Simulation summary

Calculations on PtSc4GeO (#63) with r2SCAN yield an absorption of a small sphere in water (400 to 700 nm) of 16 μm²/μm³ and an absorption of a small sphere in water (700 to 1350 nm) of 6.0 μm²/μm³.

With r2SCAN, we obtain for Ca3LaZn8 (P3m1) an absorption of a small sphere in water (400 to 700 nm) of 18 μm²/μm³ and an absorption of a small sphere in water (700 to 1350 nm) of 3.7 μm²/μm³.

Calculations on Al4ZnY5 (#123) with r2SCAN yield an absorption of a small sphere in water (400 to 700 nm) of 13 μm²/μm³ and an absorption of a small sphere in water (700 to 1350 nm) of 2.9 μm²/μm³.

With r2SCAN, we obtain for Cu3Mn (#221) an absorption of a small sphere in water (400 to 700 nm) of 14 μm²/μm³ and an absorption of a small sphere in water (700 to 1350 nm) of 6.0 μm²/μm³.

Calculations on Al11NbCa (#12) with r2SCAN yield an absorption of a small sphere in water (400 to 700 nm) of 8.5 μm²/μm³ and an absorption of a small sphere in water (700 to 1350 nm) of 2.6 μm²/μm³.

With r2SCAN, we obtain for Al3Au2NiHf3 (#189) an absorption of a small sphere in water (400 to 700 nm) of 14 μm²/μm³ and an absorption of a small sphere in water (700 to 1350 nm) of 4.7 μm²/μm³.

With r2SCAN, we obtain for Sr2Au3Sn4Ge (P-4m2) an absorption of a small sphere in water (400 to 700 nm) of 16 μm²/μm³ and an absorption of a small sphere in water (700 to 1350 nm) of 5.8 μm²/μm³.

With r2SCAN, we obtain for Pd5GeBi (#123) an absorption of a small sphere in water (400 to 700 nm) of 17 μm²/μm³ and an absorption of a small sphere in water (700 to 1350 nm) of 4.4 μm²/μm³.

With r2SCAN+rVV10, we obtain for GaY8Ge3Se4 (#166) an absorption of a small sphere in water (400 to 700 nm) of 17 μm²/μm³ and an absorption of a small sphere in water (700 to 1350 nm) of 8.9 μm²/μm³.

Calculations on AuPt4Y2Ge3 (#115) with r2SCAN yield an absorption of a small sphere in water (400 to 700 nm) of 19 μm²/μm³ and an absorption of a small sphere in water (700 to 1350 nm) of 6.5 μm²/μm³.

Calculations on Ca3Pt2In (Immm) with r2SCAN yield an absorption of a small sphere in water (400 to 700 nm) of 23 μm²/μm³ and an absorption of a small sphere in water (700 to 1350 nm) of 9.1 μm²/μm³.

Calculations on Sn2Al4Sr3 (#189) with r2SCAN yield an absorption of a small sphere in water (400 to 700 nm) of 17 μm²/μm³ and an absorption of a small sphere in water (700 to 1350 nm) of 4.5 μm²/μm³.

Calculations on LaMg5Rh2 (Immm) with r2SCAN yield an absorption of a small sphere in water (400 to 700 nm) of 23 μm²/μm³ and an absorption of a small sphere in water (700 to 1350 nm) of 4.0 μm²/μm³.

Calculations on CaCo2CP (Cmcm) with r2SCAN yield an absorption of a small sphere in water (400 to 700 nm) of 13 μm²/μm³ and an absorption of a small sphere in water (700 to 1350 nm) of 4.7 μm²/μm³.

With r2SCAN, we obtain for Sn7Ni2Ca3 (#65) an absorption of a small sphere in water (400 to 700 nm) of 15 μm²/μm³ and an absorption of a small sphere in water (700 to 1350 nm) of 5.7 μm²/μm³.

Calculations on PtPd4Ba (#65) with r2SCAN yield an absorption of a small sphere in water (400 to 700 nm) of 17 μm²/μm³ and an absorption of a small sphere in water (700 to 1350 nm) of 5.0 μm²/μm³.

With r2SCAN, we obtain for Co4Si5 (#11) an absorption of a small sphere in water (400 to 700 nm) of 10 μm²/μm³ and an absorption of a small sphere in water (700 to 1350 nm) of 4.0 μm²/μm³.

With r2SCAN, we obtain for Cu4Y5La (#123) an absorption of a small sphere in water (400 to 700 nm) of 29 μm²/μm³ and an absorption of a small sphere in water (700 to 1350 nm) of 5.8 μm²/μm³.

Calculations on AuPd5Te (#123) with r2SCAN yield an absorption of a small sphere in water (400 to 700 nm) of 18 μm²/μm³ and an absorption of a small sphere in water (700 to 1350 nm) of 4.8 μm²/μm³.

Calculations on Sr2Pt3ZnAs4 (P-4m2) with r2SCAN yield an absorption of a small sphere in water (400 to 700 nm) of 21 μm²/μm³ and an absorption of a small sphere in water (700 to 1350 nm) of 7.0 μm²/μm³.

Calculations on Y2Pd2Pt4P (I4/mmm) with r2SCAN yield an absorption of a small sphere in water (400 to 700 nm) of 18 μm²/μm³ and an absorption of a small sphere in water (700 to 1350 nm) of 7.2 μm²/μm³.

Calculations on TiCoPdAl (F-43m) with r2SCAN yield an absorption of a small sphere in water (400 to 700 nm) of 12 μm²/μm³ and an absorption of a small sphere in water (700 to 1350 nm) of 4.8 μm²/μm³.

With r2SCAN, we obtain for NpUSr2N6 (#12) an absorption of a small sphere in water (400 to 700 nm) of 13 μm²/μm³ and an absorption of a small sphere in water (700 to 1350 nm) of 5.6 μm²/μm³.

With r2SCAN, we obtain for CoFe7 (#47) an absorption of a small sphere in water (400 to 700 nm) of 15 μm²/μm³ and an absorption of a small sphere in water (700 to 1350 nm) of 6.1 μm²/μm³.

Calculations on Ga2InCo (#63) with r2SCAN yield an absorption of a small sphere in water (400 to 700 nm) of 7.5 μm²/μm³ and an absorption of a small sphere in water (700 to 1350 nm) of 4.4 μm²/μm³.

Calculations on La3Mg2Zn7 (R-3m) with r2SCAN yield an absorption of a small sphere in water (400 to 700 nm) of 18 μm²/μm³ and an absorption of a small sphere in water (700 to 1350 nm) of 4.4 μm²/μm³.

With r2SCAN, we obtain for Zn2Zr2Hf (#127) an absorption of a small sphere in water (400 to 700 nm) of 21 μm²/μm³ and an absorption of a small sphere in water (700 to 1350 nm) of 7.4 μm²/μm³.

With r2SCAN, we obtain for Pt2Ni3Ta2 (#12) an absorption of a small sphere in water (400 to 700 nm) of 8.0 μm²/μm³ and an absorption of a small sphere in water (700 to 1350 nm) of 3.5 μm²/μm³.

With r2SCAN, we obtain for AuPt3Sr2Sb4 (#115) an absorption of a small sphere in water (400 to 700 nm) of 22 μm²/μm³ and an absorption of a small sphere in water (700 to 1350 nm) of 7.0 μm²/μm³.

Calculations on Ga2Pd4LaCa2 (#12) with r2SCAN yield an absorption of a small sphere in water (400 to 700 nm) of 26 μm²/μm³ and an absorption of a small sphere in water (700 to 1350 nm) of 5.8 μm²/μm³.

Calculations on Mg8Au (I4/mmm) with r2SCAN yield an absorption of a small sphere in water (400 to 700 nm) of 5.8 μm²/μm³ and an absorption of a small sphere in water (700 to 1350 nm) of 1.9 μm²/μm³.

With r2SCAN, we obtain for PdV6Ge (#200) an absorption of a small sphere in water (400 to 700 nm) of 11 μm²/μm³ and an absorption of a small sphere in water (700 to 1350 nm) of 3.0 μm²/μm³.